harmonic transition-state theory on rev-vdW-DF2 run on reaction of adsorbed IrCl(CO)3 with adsorbed B to give adsorbed Ir(CO)3 and adsorbed BCl on Ir(111) pre-covered with 21.3 B atoms per nm², cell cross-section 1.03 nm^2 (remark: this method missed its lab check on clean surfaces' barriers; the surface itself rearranges; an adsorbed state may be short-lived; the search may have missed a lower arrangement of the layer; may be too fast, as any rise to the separated fragments isn't counted) finished: log10 of the site-normalized forward rate constant in s⁻¹ at unit coverages, 200 °C = 3.9, log10 of the site-normalized forward rate constant in s⁻¹ at unit coverages, 300 °C = 5.8, log10 of the site-normalized forward rate constant in s⁻¹ at unit coverages, 400 °C = 7.2
HSE06 run on Si2N2O (Cmc21), Ag migration by the interstitial mechanism, path: the lowest for long-range travel along one line, charge 0 (remark: the supercell may bias an open shell's anisotropy; not checked against measurements) finished: biaxial strain sensitivity of the activation energy for migration, (001) plane, tension positive = -55 meV/%, slope of the hopping barrier versus tensile strain for uniaxial loading along [100] = -2 meV/%
RPBE//rev-vdW-DF2 run on dissociation of adsorbed MoO2I2 into adsorbed MoOI2 and O on Al-precovered Mo(321) (5.4 Al atoms per nm²), cell cross-section 1.11 nm^2 (remark: it may split as it lands) finished: forward activation barrier from the adsorbed reactant = 0.30 eV
r2SCAN run on Zr at the Ir(111)/β-Si3N4(0001) coincidence interface, solute at the most stable interstitial site, one per 1.60 nm², 25:3 coincidence cell, 30° rotation, Si3N4 strained by 3.2% and 3.2% (remark: not checked against measurements; an idealized interface, with no sites tried inside the Si3N4) finished: segregation energy relative to a substitutional site in bulk Ir (negative = favorable segregation) = -2.01 eV
rev-vdW-DF2 run on OH-terminated α-cristobalite SiO2(101) with 4.9 single Si-OH groups per nm², band of the Hf-N stretch of N bonded to two C, Hf and Zn (mixed with the skeletal bend at N bonded to two C, Hf and Zn; skeletal bend at Zn bonded to N and three O; one mode per cell) at the reacting site after the step Zn-O-H* + Hf(NMe2)4 → Zn-O-Hf(NMe2)3* + HNMe2 (earlier: ZnMe2 binds at O-H and loses Me as CH4, then H2O replaces the grafted group's Me with OH, releasing CH4), supercell cross-section 1.6 nm² (remark: not checked against measurements; the product may have lower forms) finished: infrared band strength per cell for out-of-plane polarisation = 0.0 km/mol
HSE06 run on hafnon (hafnium silicate), aluminum atom occupying a silicon lattice site adjacent to a titanium atom occupying a hafnium lattice site, charge 0, spin 1/2, about Cs symmetry, nucleus: O with 1 Si at 1.63 Å, 1 Hf at 2.10 Å and 1 Ti at 2.26 Å, 2.7 Å from the atom with the most spin, mean of 2 alike finished: ¹⁷O HFC principal value A_ii (lowest in magnitude) = 0.03 MHz, intermediate-magnitude principal value of the ¹⁷O hyperfine tensor = -0.23 MHz, ¹⁷O principal hyperfine coupling constant (largest in magnitude) = -12.5 MHz, core-polarization contribution to the ¹⁷O isotropic hyperfine coupling constant = 3.22 MHz
r²SCAN+rVV10 run on restructured a-Si3N4 with NH2 and NH groups after substituting F for 3.4 NH2 groups per nm², 1.16 nm^2 surface supercell (remark: a rebuilt layer, which a real surface needn't reach; one patch of a glass that a learned potential made; the starting surface has a lower form) finished: shift of the vacuum level from the unmodified surface, relative to the potential deep in the slab = 1.06 eV
B3LYP-D4/C-PCM with 12 explicit outer waters run on [Zn(C5H10NO2S)(H2O)3]⁺ cation in water, octahedral, singlet, ligand bound by 1 amine N, 1 carboxyl O and 1 thioether S; ligand, in any protonation state: L-methioninate finished: average distance from zinc to the coordinated amino nitrogen = 2.112 angstrom, average bond distance between Zn and the carboxyl O of the ligand = 2.132 angstrom, mean bond length from Zn to the ligand's thioether S = 2.590 Å, average Zn–OH₂ bond length = 2.156 angstrom, number of hydrogen bonds accepted from the solute by outer-shell water molecules = 8, count of accepted hydrogen bonds from outer-sphere water = 4
r2SCAN run on InGaZnO4 quenched into the amorphous state at 3 K ps⁻¹, O atom (bonded to 1 In, 1 Ga and 1 Zn; 2.97 Å from the defect) at an O vacancy holding one H (charge +1; as H on metal; the missing O was bonded to 2 In and 2 Zn; nearest metals Zn at 1.9 Å, In at 2.0 Å, Zn at 2.3 Å, In at 2.4 Å and Ga at 3.4 Å) (remark: not checked against measurements; a learned potential made the glass; without the cell's charged background, about 0.2 eV higher per unit of positive charge; with the core hole its sign may differ) finished: O 1s binding energy shift in the initial-state approximation, relative to the O mean in the pristine film = -0.09 eV, initial-state contribution to the O 1s binding energy shift, referenced to the same atom with no defect present = 0.20 eV
ωB97M-V//r²SCAN+rVV10 run on O2 adsorbed on bare Ge(111), with adatoms and rest atoms (2×2), coverage 0.60 per nm², reacted: 2 of its O on 1 Ge, inserted into a surface bond, and in the surface 1 Ge-Ge bond opened (remark: the same calculation in r2SCAN+rVV10 missed its lab check; other products may be lower) finished: E_ads for reactive adsorption from the gas phase (negative if exothermic) = -2.36 eV
r2SCAN run on InP (P63mc), wurtzite structure, in tension along [0001], other stresses relaxed finished: lowest phonon frequency at 15% tensile strain (small-supercell wavevectors, translational modes excluded, negative if imaginary) = 1.38 THz
rev-vdW-DF2 run on the reaction Hf(N(CH3)2)3Cp(NH)* → Hf(N(CH3)2)2Cp(NH)* + N(CH3)2* on Hf/N-terminated HfN(100) (remark: this method puts whole depositions too far uphill) finished: reaction energy with each species adsorbed separately = -0.35 eV
r2SCAN run on zinc-blende GaAs (F-43m), As on Ga's site next to Sn on Ga's site, charge +1 (remark: such values missed their lab check; one k-point can split like atoms by about 0.3 eV) finished: initial-state As 3d BE shift vs. pristine bulk (one atom, 1.8 Å from defect center) = -0.11 eV, initial-state As 3d BE shift vs. pristine bulk (one atom, 2.1 Å from defect center) = 1.26 eV, initial-state E_B(defective) − E_B(pristine) for As 3d, averaged over 2 atoms 2.6 Å from the defect center = 0.59 eV, initial-state As 3d BE shift vs. pristine bulk (one atom, 3.5 Å from defect center) = 0.56 eV, initial-state E_B(defective) − E_B(pristine) for As 3d, averaged over 2 atoms 3.9 Å from the defect center = 0.44 eV, initial-state As 3d BE shift vs. pristine bulk (one atom, 5.0 Å from defect center) = 0.19 eV
scalar-relativistic LDA run on isolated system of one neutral lutetium atom and one neutral lead atom, lowest electronic state found, relative to the separated-atom limit (remark: not checked against measurements; lacks spin-orbit coupling, which matters here) finished: energy relative to the separated atoms at R = 1.2 Å = 136.1 eV, energy relative to the separated atoms at R = 1.3 Å = 89.75 eV, energy relative to the separated atoms at R = 1.4 Å = 59.42 eV, energy relative to the separated atoms at R = 1.5 Å = 39.27 eV, energy relative to the separated atoms at R = 1.6 Å = 25.77 eV, energy relative to the separated atoms at R = 1.8 Å = 10.48 eV
HISS run on cubic yttrium oxide (Ia-3), titanium atom occupying an yttrium lattice site, Y site surrounded by 6 O atoms averaging 2.28 Å away, m_tot(q = +1) = 0 μB, m_tot(q = 0) = 1 μB (remark: the host also self-traps holes; such barriers missed their lab check, and real ones can be far lower) finished: height of the crossing point above the initial-state minimum in the configuration coordinate diagram, hole capture at q = 0 = 1.20 eV, Marcus barrier for hole capture in charge state 0 = 1.11 eV
r²SCAN+rVV10 run on single iron adatom supported on monolayer ZrS2 in the 1T phase (remark: this method missed its lab check on metal adatoms) finished: adsorption energy relative to the free atom (negative = bound) = -3.976 eV